Task: estimate the PET-OMAD-S (machine-learned potential) result for SnGeSi2O8 in C2/m.
Answer: volume 9.3 Å³/atom

Task: estimate the RS-DDH result for Cs2Au6Se3S in Cm.
Answer: calculated band gap 2.51 eV

Q: What does revTPSS give for Ti3Ga in Pm-3m (remark: doubtful)?
A: The mean Fermi velocity is 2.080 10⁵ m/s.

Task: estimate the B3PW91 result for BaMgTe2 in R-3m.
Answer: calculated smallest direct gap 2.850 eV

Task: estimate the MACE-MPA-0 (machine-learned potential) result for Cu2AgZn in P4/mmm (keeping the Pd2AgZn lattice).
Answer: lowest optical phonon at the zone centre (negative if imaginary) 75.27 cm⁻¹

Q: What does DFT-r2SCAN give for Cs2TeCl4I2 in I4/mmm (at 4.5 gigapascals)?
A: The change in volume is -18.19 %.

Q: What does DFT-PBEsol give for CsHBrI in Pm?
A: The volume is 40.9 Å³/atom.

Q: What does DFT-HSE06 give for Hf8Rh2AgAu in I4/mmm (-1% biaxial strain in the (110) plane)?
A: The volume is 19.5 Å³/atom.